Computed values

Q: What does an optimally tuned hybrid (PBE-based, with a spin-orbit correction) give for I3 Tl1 (C2/m)?
A: The calculated excess of the least direct gap over the band gap, by the optimally tuned hybrid is 0.04 eV.

Q: What does r2SCAN give for LaNi2H4 (Cmmm)?
A: The density is 5.81 g/cm³, the energy above competing phases is 113 meV/atom, the cohesive energy is 3.59 eV/atom and the states at Fermi level is 0.25 per eV per atom.

Task: estimate the r2SCAN result for LaLuSe3 (Cmcm).
Answer: electronic permittivity 7.52, lowest optical vibration 48 cm⁻¹, highest vibration at Γ, with the longitudinal shift 229 cm⁻¹, total width of the hyperbolic ranges 93 cm⁻¹ and lowest polar vibration 60 cm⁻¹

Task: estimate the r2SCAN result for H3 Hf1 Nb1 Y1 (P4/nmm).
Answer: volume 12.8 Å³/atom

Q: What does the RPA on formation and cohesion (on PBEsol's orbitals) give for zinc blende PdH?
A: The formation energy by the RPA is -0.01 eV per atom and the cohesive energy by the RPA is 2.95 eV per atom.
Measurements on PdH (Fm-3m) find a cohesive energy of 3.29 eV per atom.

Q: What does r2SCAN give for F3 N1 Rb2 Ti1 (Imm2)?
A: The energy above competing phases is 179 meV/atom.

Task: estimate the r2SCAN result for As1 F6 Rb1 (R3̄).
Answer: volume 15.0 Å³/atom

Task: estimate the r2SCAN result for In2 Sb1 Te2 (I4/mmm).
Answer: volume 30.1 Å³/atom

Task: estimate the r2SCAN result for Be2 Ge2 Hf1 (P3̄m1).
Answer: density 7.36 g/cm³, energy above competing phases 157 meV/atom, cohesive energy 4.57 eV/atom and states at Fermi level 0.21 per eV per atom

Task: estimate the r2SCAN result for As1 K1 P2 Zn4 (R3m).
Answer: formation energy -0.39 eV/atom

Q: What does r2SCAN give for Al2 As2 Cs2 O7 (Imm2)?
A: The density is 3.94 g/cm³, the energy above competing phases is -44 meV/atom and the cohesive energy is 4.94 eV/atom.

Q: What does r2SCAN give for LaTiTaO6 (P321)?
A: The density is 6.59 g/cm³, the energy above competing phases is 75 meV/atom and the cohesive energy is 7.14 eV/atom.

Task: estimate the r2SCAN result for Pb(HCO₂)₂ (Imm2).
Answer: density 4.51 g/cm³, energy above competing phases 185 meV/atom and cohesive energy 4.78 eV/atom

Task: estimate the r2SCAN result for Ac1 Si3 Ti1 (P6₃/mmc).
Answer: phonon-limited resistivity at 300 K 27.4 μΩ cm

Task: estimate the PBEsol result for Ru3 Ta1 Ti2 (P3̄m1).
Answer: density 11.00 g/cm³ and states at Fermi level 0.50 per eV per atom

Q: What does r2SCAN give for LuRh2As2 (I4/mmm)?
A: The net magnetic moment is 0.00 μB/atom.

Q: What does PBEsol give for Ir3 W2 Zn1 (P6̄m2)?
A: The resistivity at 300 K of a square wire 8 nm wide is 13.1 μΩ cm.

Task: estimate the rev-vdW-DF2 result for scheelite-type NaIO₄ (I4₁/a).
Answer: density 4.20 g/cm³ and energy above competing phases 129 meV/atom
In the lab, it shows a density of 4.174 g/cm³ (scheelite type, single crystal, X-ray density, X-ray diffraction).

Task: estimate the PBEsol result for Pa1 Pt4 Th1 (I4mm).
Answer: resistivity at 300 K of a square wire 8 nm wide 23.0 μΩ cm

Q: What does r2SCAN+rVV10 give for C1 N2 Pb2 S1 (C2/m)?
A: The density is 7.05 g/cm³ and the cohesive energy is 4.61 eV/atom.

Task: estimate the r2SCAN, from the Fermi surface result for K1 N3 Ni3 Sr2 (Pmmm).
Answer: mean plasma frequency 4.55 eV

Q: What does HSE06 give for Na5As2H (I41md)?
A: The calculated band gap is 1.12 eV.

Q: What does HSE06 give for F1 Hg1 (I4/mmm)?
A: The calculated band gap is 2.33 eV.

Task: estimate the r2SCAN result for SrGeTeO6 (P312).
Answer: Fröhlich coupling α of the electrons 2.18, binding of the electrons' large polaron 133.7 meV, mean energy of the longitudinal polar phonons 60 meV, electronic permittivity behind the polarons 3.22 and static permittivity behind the polarons 9.0